crystal, space group, method, result
Ca3Ga2Sb4, C2/c, PBEsol, V/N 28.7 Å^3/atom
Na₂SiSeO₆, R3, r2SCAN, D_calc 3.935 g/cc; mean distance to the closest neighbouring atom 1.880 Å; cell parameter a 4.796 Å; c lattice constant 15.82 Å; average of the 6 shortest interatomic distances from the Se site 1.809 Å